First-principles data

tetragonal Ni9FeHf2 (P4/mmm, no. 123)
functional: r2SCAN
logarithmic volume derivative of the magnetic moment: 0.55
bulk modulus B: 201 GPa

monoclinic AlMn2Ag2S6 (C2/m, no. 12)
functional: r2SCAN
logarithmic volume derivative of the magnetic moment: 0.25
bulk modulus B: 52.3 GPa

triclinic Nb5O9 (P-1, no. 2)
functional: r2SCAN
logarithmic volume derivative of the magnetic moment: 2.18
bulk modulus B: 189 GPa

orthorhombic RuYbB4 (Pbam, no. 55)
functional: r2SCAN
logarithmic volume derivative of the magnetic moment: 2.05
bulk modulus B: 221 GPa

VNi4Pd (F-43m)
functional: r2SCAN
logarithmic volume derivative of the magnetic moment: 5.96
bulk modulus B: 212 GPa

cubic Co2TiZr (Fm-3m, no. 225)
functional: r2SCAN
logarithmic volume derivative of the magnetic moment: 1.92
bulk modulus B: 142 GPa

Zr2Mn3Si (P63/mmc)
functional: r2SCAN
logarithmic volume derivative of the magnetic moment: 1.52
bulk modulus B: 86.8 GPa

orthorhombic Ga7Co5Zr (Imm2, no. 44)
functional: r2SCAN
logarithmic volume derivative of the magnetic moment: 1.54
bulk modulus B: 141 GPa

tetragonal Y4La2Ge3O2 (I4/mmm, no. 139)
functional: r2SCAN
logarithmic volume derivative of the magnetic moment: 1.20
bulk modulus B: 81.9 GPa

monoclinic EuKSiS4 (P21, no. 4)
functional: r2SCAN
logarithmic volume derivative of the magnetic moment: 0.09
bulk modulus B: 22.0 GPa

HfNi2Rh (P4/mmm)
functional: r2SCAN
logarithmic volume derivative of the magnetic moment: 2.26
bulk modulus B: 206 GPa

cubic Mg2Sr6N (Fm-3m, no. 225)
functional: r2SCAN
logarithmic volume derivative of the magnetic moment: -2.02
bulk modulus B: 21.1 GPa

tetragonal Ir6RuCr (P4/mmm, no. 123)
functional: r2SCAN
logarithmic volume derivative of the magnetic moment: 2.12
bulk modulus B: 334 GPa

cubic Bi4Pd3Ce3 (I-43d, no. 220)
functional: r2SCAN+rVV10
logarithmic volume derivative of the magnetic moment: 1.62
bulk modulus B: 73.8 GPa

rhombohedral Ni2CoSr (R-3m, no. 166)
functional: r2SCAN
logarithmic volume derivative of the magnetic moment: 0.56
bulk modulus B: 72.3 GPa

tetragonal ZnIr2Cr (P4/mmm, no. 123)
functional: r2SCAN
logarithmic volume derivative of the magnetic moment: 1.54
bulk modulus B: 232 GPa